Calculated properties

r2SCAN+U predicts that InVF3 (Pm-3m) has a 1D u_rms(In) at 298 K of 0.208 Å, a 1D u_rms(V) at 298 K of 0.080 Å and a 1D u_rms(F) at 298 K of 0.163 Å.

r2SCAN meta-GGA predicts that SnNbS2 (P63/mmc) has a 1D u_rms(Sn) at 298 K of 0.142 Å, a 1D u_rms(Nb) at 298 K of 0.069 Å and a 1D u_rms(S) at 298 K of 0.078 Å.

r2SCAN+rVV10 predicts that Sr(H2PO2)2 (C2/c) has a 1D u_rms(Sr) at 298 K of 0.119 Å, a 1D u_rms(H) at 298 K of 0.193 Å, a 1D u_rms(P) at 298 K of 0.122 Å and a 1D u_rms(O) at 298 K of 0.137 Å.

r2SCAN meta-GGA gives CuV3O8 (P-1) a 1D u_rms(Cu) at 298 K of 0.094 Å, a 1D u_rms(V) at 298 K of 0.079 Å and a 1D u_rms(O) at 298 K of 0.099 Å.